Simulation summary

PBE0-D3(BJ) predicts that gaseous MgCp2(py) (py: pyridine) has a permanent electric dipole moment of 6.48 D, a highest occupied molecular orbital (HOMO) energy of -5.50 eV, a calculated frontier orbital energy gap of 3.68 eV, a zero-point vibrational energy (ZPVE) of 676.7 kJ mol⁻¹, a S°(298 K) of 527 J/(mol K) and a strongest IR band position (harmonic) of 783 cm^-1.
PBE0-D3(BJ) gives gaseous Mg(dmp)2 (dmp: 3-dimethylaminopropyl) a permanent electric dipole moment of 3.63 D, a highest occupied molecular orbital (HOMO) energy of -4.99 eV, a calculated frontier orbital energy gap of 4.63 eV, a zero-point vibrational energy (ZPVE) of 876.6 kJ mol⁻¹, a S°(298 K) of 533 J/(mol K) and a strongest IR band position (harmonic) of 2994 cm^-1.
scalar-relativistic r2SCAN predicts that a pair of neutral Ne and Sb atoms in vacuum (lowest electronic state found, positive if the Sb end is positive) has a μ(R = 0.2 Å) of 4.01 D, a μ(R = 0.25 Å) of 3.75 D, a μ(R = 0.3 Å) of 1.89 D, a μ(R = 0.35 Å) of 0.17 D, a μ(R = 0.4 Å) of 0.19 D and a μ(R = 0.45 Å) of 0.78 D.
rev-vdW-DF2 predicts that gaseous Cu(tfac)2 (from the crystal with space group P-1, 1 formula unit per primitive cell) has a permanent electric dipole moment (μ) of 0.00 D, a lowest harmonic frequency of 8 cm^-1 and an average Cu–O bond length of 1.926 angstrom.
ωB97X-D3(BJ) gives gaseous Ru(OSiH2OSiH2OH)Cp(CO)2 a net dipole moment of 6.19 D.
PBE0-D3(BJ) gives gaseous Hf(NMe2)3(OtBu) a permanent electric dipole moment of 0.62 D, a highest occupied molecular orbital (HOMO) energy of -5.82 eV, a calculated frontier orbital energy gap of 5.50 eV, a zero-point vibrational energy (ZPVE) of 968.2 kJ mol⁻¹, a S°(298 K) of 685 J/(mol K) and a strongest IR band position (harmonic) of 2963 cm^-1.
ωB97M-V without VV10//ωB97X-D3(BJ) gives gaseous WCl5(SMe) (name: pentachloro(methanethiolato)tungsten) a net dipole moment of 3.24 D.
PBE0-D3(BJ) gives gaseous InMe2(OSiH3) a permanent electric dipole moment of 3.61 D, a highest occupied molecular orbital (HOMO) energy of -7.54 eV, a calculated frontier orbital energy gap of 6.49 eV, a zero-point vibrational energy (ZPVE) of 261.5 kJ mol⁻¹, a S°(298 K) of 436 J/(mol K) and a strongest IR band position (harmonic) of 1006 cm^-1.
ωB97M-V without VV10//ωB97X-D3(BJ) predicts that gaseous F2 (name: fluorine) has a net dipole moment of 0.00 D and a static electronic polarizability (α_xx + α_yy + α_zz)/3 of 1.23 Å³.
ωB97M-V without VV10//ωB97X-D3(BJ) gives gaseous ReF3 (name: rhenium trifluoride) a net dipole moment of 0.00 D.
PBE0-D3(BJ) predicts that gaseous W(vtms)(CO)5 (vtms: vinyltrimethylsilane) has a permanent electric dipole moment of 3.33 D, a highest occupied molecular orbital (HOMO) energy of -6.52 eV, a calculated frontier orbital energy gap of 4.84 eV, a zero-point vibrational energy (ZPVE) of 519.2 kJ mol⁻¹, a S°(298 K) of 648 J/(mol K) and a strongest IR band position (harmonic) of 2072 cm^-1.
PBE0-D3(BJ) gives gaseous [ZnH(NEtMe)]2 a permanent electric dipole moment of 0.00 D, a highest occupied molecular orbital (HOMO) energy of -6.36 eV, a calculated frontier orbital energy gap of 5.80 eV, a zero-point vibrational energy (ZPVE) of 613.3 kJ mol⁻¹, a S°(298 K) of 510 J/(mol K) and a strongest IR band position (harmonic) of 1877 cm^-1.
PBE0-D3(BJ) predicts that gaseous Hf(NH2)(NMe2)3 has a permanent electric dipole moment of 0.41 D, a highest occupied molecular orbital (HOMO) energy of -5.83 eV, a calculated frontier orbital energy gap of 5.49 eV, a zero-point vibrational energy (ZPVE) of 703.1 kJ mol⁻¹, a S°(298 K) of 585 J/(mol K) and a strongest IR band position (harmonic) of 2964 cm^-1.
ωB97X-D3(BJ) gives gaseous W(OOSi(OSiH3)3)F5 a net dipole moment of 2.94 D.
ωB97M-V without VV10//ωB97X-D3(BJ) predicts that gaseous W(OH)2 (name: dihydroxotungsten) (remark: a ground state's spin is unsure) has a net dipole moment of 0.03 D.
scalar-relativistic r2SCAN predicts that a pair of neutral H and Ba atoms in vacuum (lowest electronic state found, positive if the Ba end is positive) has a μ(R = 1.2 Å) of 0.69 D, a μ(R = 1.3 Å) of 0.79 D, a μ(R = 1.4 Å) of 1.00 D, a μ(R = 1.5 Å) of 1.25 D, a μ(R = 1.6 Å) of 1.52 D and a μ(R = 1.8 Å) of 2.10 D.
PBE0-D3(BJ) predicts that gaseous AlHI2 has a permanent electric dipole moment of 0.58 D, a highest occupied molecular orbital (HOMO) energy of -7.81 eV, a calculated frontier orbital energy gap of 5.89 eV, a zero-point vibrational energy (ZPVE) of 22.7 kJ mol⁻¹, a S°(298 K) of 326 J/(mol K) and a strongest IR band position (harmonic) of 612 cm^-1.
ωB97M-V without VV10//ωB97X-D3(BJ) gives gaseous GaF (name: gallium monofluoride) a net dipole moment of 2.47 D.
scalar-relativistic r2SCAN gives an isolated pair of neutral N and Hf atoms (lowest electronic state found, positive if the Hf end is positive) a μ(R = 0.5 Å) of -1.23 D, a μ(R = 0.6 Å) of -0.58 D, a μ(R = 0.7 Å) of 0.21 D, a μ(R = 0.8 Å) of 1.15 D, a μ(R = 0.9 Å) of 0.74 D and a μ(R = 1 Å) of -2.04 D.
scalar-relativistic r2SCAN gives a pair of neutral C and Sc atoms in vacuum (lowest electronic state found, positive if the Sc end is positive) a μ(R = 0.8 Å) of -2.69 D, a μ(R = 0.9 Å) of -1.76 D, a μ(R = 1 Å) of 1.47 D, a μ(R = 1.1 Å) of 3.46 D, a μ(R = 1.2 Å) of 4.53 D and a μ(R = 1.3 Å) of 5.15 D.
scalar-relativistic r2SCAN predicts that a pair of neutral B and Na atoms in vacuum (lowest electronic state found, positive if the Na end is positive) has a μ(R = 0.25 Å) of -2.58 D, a μ(R = 0.3 Å) of -1.03 D, a μ(R = 0.35 Å) of -1.66 D, a μ(R = 0.4 Å) of -1.59 D, a μ(R = 0.45 Å) of -1.43 D and a μ(R = 0.5 Å) of -1.25 D.
ωB97M-V without VV10//ωB97X-D3(BJ) predicts that gaseous Ti(OMe)4(OH2) (name: aquatetramethoxotitanium) has a net dipole moment of 0.31 D.
PBE0-D3(BJ) predicts that gaseous InH2Ph has a permanent electric dipole moment of 0.77 D, a highest occupied molecular orbital (HOMO) energy of -7.35 eV, a calculated frontier orbital energy gap of 5.57 eV, a zero-point vibrational energy (ZPVE) of 267.5 kJ mol⁻¹, a S°(298 K) of 360 J/(mol K) and a strongest IR band position (harmonic) of 1804 cm^-1.
ωB97M-V without VV10//ωB97X-D3(BJ) gives gaseous Mo(PhEt)(CO) (name: carbonyl(ethylbenzene)molybdenum) a net dipole moment of 2.51 D.